DFT results

gaseous Bi(SH)2⁺, singlet, cation of: bis(sulfanyl)bismuth | ωB97X-D3(BJ) | r(Bi-S) (center to ligand): 2.390 Å | angle S-Bi-S: 92 deg